Calculated properties

[optB88-vdW//rev-vdW-DF2] conversion of surface-bound CH₃CH₂OH to surface-bound CH₂CH₂OH and one H adatom on Ru(0001) with acac preadsorbed at an areal density of 2.5 nm⁻², 1.59 nm² cell, acac: acetylacetonate (remark: the same calculation in rev-vdW-DF2 missed its lab check on clean surfaces' barriers): reaction barrier measured from the adsorbed reactant = 0.83 eV, activation barrier for the back reaction starting from separately adsorbed products = 0.60 eV
[HSE06 on r²SCAN geometries] AlN (space group P63mc) doped with 1.3×10²¹ cm⁻³ Si (2.78% of the Al sublattice), neutral-dopant supercell, cell held at the pristine r2SCAN lattice, mirror-only site symmetry, spin-orbit coupling omitted (remark: not checked against measurements; another form is close in energy, and other methods may prefer it): electron–dopant coupling strength (RMS matrix element × cell volume, Δk = 0.63 Å⁻¹, 0.80 eV from the CB edge) = 44 eV Å³
[r²SCAN+rVV10] one Nb atom on free-standing monolayer 1H-WSe2 with two neighbouring Se vacancies in the upper face, where it lands from above: Bader charge of Nb = 0.83 e, Hirshfeld spin moment of Nb = 0.26 μ_B, total magnetization = 1 μ_B, shortest niobium–tungsten distance = 2.52 Å, shortest niobium–selenium distance = 2.75 Å
[harmonic transition-state theory on optB88-vdW//rev-vdW-DF2] the reaction RhF6* → RhF5* + F* on Rh(111) precovered with 11.9 Al per nm², 1.01 nm² cell (remark: the same calculation in rev-vdW-DF2 missed its lab check on clean surfaces' barriers; the search may have missed a lower arrangement of the layer; may be too fast, as any rise to the separated fragments isn't counted; further bonds break past the saddle): base-10 logarithm of the reactive sticking coefficient at 300 °C = 0.0
[r²SCAN+rVV10] 2H-MoTe2 (P63/mmc) with S on 1% of the Te sites (2.6×10²⁰ cm⁻³), bulk layered crystal, periodic array of neutral dopants, at the undoped r2SCAN+rVV10 lattice, site symmetry 3m (remark: not checked against measurements): avg. NN bond length at the S atom = 2.418 Å, displacement of the S atom from its ideal lattice site = 0.40 Å, mean undoped-host bond length at the substitution site = 2.722 Å
[HSE06] interstitial O near the interface of SiO₂ on the polar faces of Al₀.₂₅Ga₀.₇₅N, 2.4 Å into the Al0.25Ga0.75N from interface 2, the N face, (000-1), of Al0.25Ga0.75N against SiO2, bonded to 2 Al + 2 Ga at charge +2, bonded to 2 Al + 1 Ga at charge -2 (remark: one site in one model; includes a wider rearrangement of the stack; the defect moves or rebonds away from this site; its depth differs with its charge; this method missed its lab check): Hubbard U of the defect level, U_eff, with q = +1 as the middle charge state = -0.20 eV, Hubbard U of the defect level, U_eff, with q = 0 as the middle charge state = 1.54 eV
[DD-r²SCAN] wurtzite AlN, P_N, total spin moment of 1 μB in the +3 charge state and 0 μB in the +2 charge state (remark: the same atoms are lower as another defect; such barriers missed their lab check, and real ones can be far lower): ΔE_b for hole capture, q = +2 (classical, from potential energy curves along the configuration coordinate) = 0.00 eV, activation barrier for capture of a hole at charge +2, Marcus model = 0.01 eV
[RPBE//rev-vdW-DF2] reaction of Mo(C₆H₆)₂ gas with 15 O₂ gas to form solid molybdenum, 12 CO₂(g) and 6 H₂O(g) (remark: this method missed its lab check, putting depositions too far uphill): electronic energy change of the reaction, ΔE = -62.42 eV, Gibbs free energy of reaction at 200 °C and 1 bar partial pressure of each gas = -63.18 eV, Gibbs free energy of reaction at 300 °C and 1 bar partial pressure of each gas = -63.43 eV, Gibbs free energy of reaction at 400 °C and 1 bar partial pressure of each gas = -63.70 eV
[PBEsol ΔSCF on HSE06 geometries] SiO₂-covered Si(111), Si atom (bonded to 3 O at 1.61 to 1.63 Å and 1 Si at 2.48 Å; 1.2 Å from the defect's centre; 2.1 Å into the amorphous SiO2 from the interface) at an O vacancy (charge 0; 1.0 Å into the amorphous SiO2 from the interface) in a stack (remark: atoms' shifts narrowly missed their lab check; one small model of the interface; the frozen core made Si's shifts 12% too large in test molecules): XPS binding-energy shift of Si 2p from the same atom's defect-free value = -0.68 eV, Si 2p initial-state shift referenced to the same atom without the defect = 0.15 eV, final-state component of the Si 2p CLS vs. the same atom in the defect-free cell = -0.83 eV
[ωB97X-D3(BJ)] the product complex of the gas-phase ligand exchange Ir(acac)3 + BH3 → IrH(acac)2 + BH2OC(CH3)(CHC(CH3)(O)), singlet; acac: acetylacetonate: d(B–O) for the bond formed by the reaction = 1.53 Å, Mayer bond order of the new B–O bond made by the reaction = 1.57
[PBEsol ΔSCF on r²SCAN+rVV10 geometries] bare Cu(111), surface Cu atom (bonded to 9 Cu, and to O of the adsorbate; 0.1 Å above the adsorbate-free surface's top heavy atom; one of 3 alike) beside the adsorbed product of the step H2O → OH* + H* (H2O dissociates at a bond to H), coverage 1.14 per nm² (remark: the product may have lower forms): Cu 2p3/2 BE (vs. E_F, one-point calibration to experiment) = 932.40 eV, Cu 2p3/2 relative binding energy (substrate line set to zero) = -0.41 eV
[HSE06 on r²SCAN+rVV10 geometries] Ca-doped rocksalt ZnO with 41.7% of the cation sites substituted, unstressed, disorder represented by a single Zn₂₈Ca₂₀O₄₈ quasirandom cell (remark: not checked against measurements): valence-band maximum relative to that of the wurtzite phase, aligned at the anions = 0.19 eV, conduction band minimum relative to that of the wurtzite phase, anion-aligned = 0.40 eV
[r²SCAN+rVV10] free-standing (010) slab of polar orthorhombic (Pca21) HfO₂ with 6 cation layers, polar axis ∥ c, double-sided NH₃ adsorption at 2 per 26 Å² per face (remark: not checked against measurements; the bare film is only metastable): ΔE_ads per NH₃ vs. the bare slab (exothermic if negative) = -1.492 eV
[ωB97X-D3(BJ)] product complex of the gas-phase protolysis Ni(EtCp)2 + HCl → Ni(EtCp)Cl + EtCpH, triplet; EtCpH: 1-ethylcyclopentadiene: d(H–C) for the bond formed by the reaction = 1.10 Å, Mayer bond order of the new H–C bond made by the reaction = 0.91
[r²SCAN] NiSi in Pnma, free-standing 3 nm thick (010) film, 18 atomic layers, with 3.5 H atoms/nm² adsorbed in an ordered layer on the top face, 300 K, current along [100], by projection on atomic spheres: layer-resolved ballistic conductance fraction (layer 6 from the top, mixed Ni–Si plane) = 5.6 %, layer-resolved ballistic conductance fraction (layer 7 from the top, mixed Ni–Si plane) = 5.6 %, layer-resolved ballistic conductance fraction (layer 8 from the top, mixed Ni–Si plane) = 5.5 %, layer-resolved ballistic conductance fraction (layer 9 from the top, mixed Ni–Si plane) = 5.4 %, layer-resolved ballistic conductance fraction (layer 10 from the top, mixed Ni–Si plane) = 5.4 %, layer-resolved ballistic conductance fraction (layer 11 from the top, mixed Ni–Si plane) = 5.6 %
[r²SCAN on HSE06 geometries] monoclinic ZrO₂ in P2₁/c, Ge_Zr–La_Zr, charge 0, spin 1/2, about C1 symmetry, nucleus: O with 3 Zr at 2.05 to 2.17 Å, 2.7 Å from the atom with the most spin (remark: a lower, rearranged state exists): ¹⁷O quadrupole coupling constant = -0.49 MHz, N↑ − N↓ in the atom's Voronoi cell = 0.022 electrons
[LAK on r²SCAN geometries] Al-site-doped AlP (F-43m) with 3.8×10²⁰ Be atoms per cm³ (1.56% of that sublattice), without spin-orbit coupling, periodic arrangement of neutral dopant atoms, undoped bulk r2SCAN cell dimensions (remark: the same calculation in HSE06 missed its lab check): calculated shift in band-gap energy when the undoped host is given as many holes, balanced by a uniform negative background charge = 0.013 eV, optical mass of the pristine host at the same hole density with compensating jellium = 0.661 m₀, unscreened intraband plasma energy ħω_p of the undoped host cell charged with an equal number of holes in jellium = 0.890 eV
[LAK on r²SCAN geometries] a-In-Zn-O (cation ratio In:Zn = 1:2), O atom (bonded to 1 In and 3 Zn; 2.65 Å from the defect) at interstitial H (charge -1; as H on metal; nearest metals Zn at 1.7 Å, Zn at 1.7 Å, Zn at 2.6 Å, Zn at 2.7 Å and Zn at 2.9 Å) (remark: such values missed their lab check; a learned potential made the glass; usually not the lowest form at this charge; includes a lasting rearrangement of the glass): ¹⁷O quadrupole coupling constant (C_Q) = -1.24 MHz
[DD-PBE0 on HSE06 geometries] C in Fd-3m, Be on C's site next to Mg on C's site, charge +1, spin 1/2, about Cs symmetry, nucleus: C with 4 C at 1.48 to 1.55 Å, 1.48 Å from the atom with the most spin, mean of 2 alike: A_iso(¹³C) = -13.1 MHz, b(¹³C) (where A∥ = a + 2b) = 1.52 MHz, N↑ − N↓ in the atom's Voronoi cell = 0.001 electrons
[DLPNO-CCSD(T)/CBS//B3LYP-D4 plus ωB97M-V/SMD solvation] hydrolysis of the Ge–O bond of Ge(OH)₃-OSiH₃ (a cluster model of SiGe oxide) in aqueous solution, with 1 more explicit water, in pure H2O, adduct-forming associative path (remark: this method missed its lab check; in ωB97M-V/SMD it lies below a neighboring minimum, so is no barrier from that side): Gibbs energy of activation Δ‡G for TS1 measured from the isolated reactants (formation of the Ge-O bond, 25 °C) = 36.2 kJ mol⁻¹
[HSE06] α-quartz SiO₂ in P3₂21, F_O–Zr_Si, charge 0, spin 1/2, about C1 symmetry, nucleus: Si with 3 O at 1.61 to 1.62 Å and 1 F at 1.69 Å, 3.01 Å from the atom with the most spin (remark: this charge is never the stable one; the isotropic part lacks core polarization): ²⁹Si principal hyperfine coupling constant (smallest in magnitude) = -104 MHz, median-magnitude eigenvalue of A(²⁹Si) = -105 MHz, largest-magnitude principal value of the ²⁹Si hyperfine tensor = -140 MHz
[RPBE//rev-vdW-DF2] Al(CH3)2 adsorbed on Al/Rh-terminated RhAl(110) precovered with 15.8 Al per nm², 1.01 nm² cell (remark: the same calculation in rev-vdW-DF2 missed its lab check on clean surfaces): formation energy (reference species: Al(s), CH₄(g), H₂(g)) = 1.25 eV, change in E_ads with respect to the pristine surface (positive = less strongly bound) = 0.63 eV
[one-shot HSE06 on r²SCAN+rVV10 orbitals and geometries] freestanding Hf₀.₅Zr₀.₅O₂ membrane with (111) faces and 5 cation layers, derived from the monoclinic P21/c polymorph, 3 NH₃ adsorbed on each side of the slab per 49 Å² cell, alternating Hf and Zr cation planes (remark: not checked against measurements; sensitive to the arrangement of H; the k-mesh can miss a band edge): ionisation energy I (mean of top and bottom faces) = 5.23 eV, depth of the conduction band minimum below the vacuum level, averaged over both faces = 0.69 eV
[r²SCAN] Ge in Fd-3m, Ti on Ge's site at the perfect screw dislocation, Burgers vector 1/2⟨110⟩, line along ⟨110⟩, core structure: glide set, reconstructed with a double period, one defect per 16.1 Å of line (remark: this method missed its lab check in Si; the clean core has a lower form, which was corrected for; the clean dislocation would itself be charged): binding energy to the dislocation, positive if they attract, Fermi level 48% of the way up the gap, charge -1 at the core and 0 in the bulk = 1.14 eV
[r²SCAN+rVV10 on r²SCAN geometries] an extra La atom in amorphous La2Si2O7, Fermi level at mid-gap (remark: not checked against measurements; a learned potential made the glass): most stable charge state = 3 e
[r²SCAN] amorphous phase of In-Ga-Zn-O with 2:2:1 cation stoichiometry, O atom (bonded to 3 In and 1 Ga; 3.87 Å from the defect) at interstitial H (charge -1; as a hydroxyl; nearest metals In at 2.6 Å, Ga at 2.7 Å, In at 2.8 Å, Ga at 2.8 Å and In at 2.8 Å) (remark: not checked against measurements; a learned potential made the glass; metals trap two of the electrons, and in HSE06 such forms are almost never as stable as charge +1; includes a lasting rearrangement of the glass; without the cell's charged background, about 0.2 eV higher per unit of positive charge; with the core hole its sign may differ): initial-state O 1s core-level binding energy shift relative to the O average in the defect-free film = 0.09 eV, initial-state chemical shift of the O 1s XPS binding energy from the same atom's defect-free value = 0.18 eV
[HSE06-D3(BJ)//r²SCAN+rVV10] (110) surface of CoF₂, reaction Co* + 2 F* + 2 Hacac(g) → Co vacancy + Co(acac)2(g) + 2 HF(g) at a top Co atom (originally bonded to 5 F), simulation cell with a 1.25 nm² cross-section parallel to the surface (remark: r2SCAN+rVV10 missed its lab check on which materials etch; another spin state is close in energy): overall reaction energy per atom removed = 2.63 eV
[HISS] H_i in the interfacial region of HfO₂ on Ge(001), 0.4 Å into the Ge from interface 2, the lower (001) face of Ge against HfO2, bonded to 1 O at charge +1, bonded to 1 O at charge -1, Fermi level at the VBM of Ge, against H2 molecules (remark: one site in one model; its depth differs with its charge; not checked against measurements): formation energy of the +1 charge state = -1.41 eV
[r²SCAN+rVV10] a bilayer of MoSSe (S-Mo-Se from the bottom) on MoSSe (Se-Mo-S from the bottom) in AbA BcB stacking, at +2% biaxial strain, sites lettered from the bottom, anions in capitals (remark: not checked against measurements): perpendicular distance between facing atomic planes of neighbouring layers = 3.040 Å, potential step (top vacuum minus bottom vacuum) = -70.0 mV, in-plane rigid-layer mode frequency = 19.4 cm-1, LB mode frequency (rigid-layer approximation) = 32.9 cm-1, valence band splitting at the K point (top two bands) = 72 meV, V_top − V_bottom (mean electrostatic potential at each layer's atoms) = -69.0 mV
[PBEsol on r²SCAN+rVV10 geometries] perovskite BaZrO3 with 1 Ga for Zr and 1 interstitial H in 8 formula units, lowest arrangement found, stress-free, space group Pm, pseudocubic axes a ≤ b ≤ c (remark: not checked against measurements; its symmetry isn't settled): avg. H Born effective charge (BEC, aa component) = 0.72 e, average H Born charge Z* parallel to b = 0.37 e, mean H Born charge Z* parallel to the c axis = 0.82 e
[ωB97M-V/SMD//B3LYP-D4] GeH(SiH₃)₂-H cluster modelling SiGe, with its Ge-H bond oxidized by H₂O₂ + F⁻ in aqueous solution, 3 additional explicit water molecules, 1 M preassociated etchant, single-step oxidation (remark: this method missed its lab check; B3LYP-D4 and ωB97M-V disagree, so the saddle may be misplaced; probably too high, as this functional overestimates saddles with a long O-O bond; ωB97M-V's barriers for Ge and SiGe are far above those from measured etch rates): gas-phase electronic contribution to ΔG‡ at 25 °C = 114.5 kJ mol⁻¹, implicit-solvent correction to the activation free energy at 25 °C = 10.2 kJ mol⁻¹, ΔZPE term of the free-energy barrier ΔG‡ at 25 °C = -8.5 kJ mol⁻¹, thermal correction to ΔH‡ at 25 °C (ZPE not included) = 3.6 kJ mol⁻¹, −TΔ‡S (25 °C) = 42.3 kJ mol⁻¹
[r²SCAN] substitutional Sb at a Si site of the coincidence interface joining Si-terminated NiSi₂(111) to Ti-terminated TiN(111), preferred site, area per solute 0.88 nm², surface cell ratio 7:12, relative rotation 10.9°, residual TiN strain -2.8% / -2.8% (remark: an idealized interface, with no sites tried inside the TiN): distance between the antimony solute and its closest nickel neighbor = 2.46 Å, distance between the antimony solute and its closest titanium neighbor = 2.72 Å, distance between the antimony solute and its closest silicon neighbor = 2.87 Å, atoms-in-molecules (AIM) charge of the Sb solute atom = -0.41 e, V_Voronoi of the Sb solute = 16.5 Å³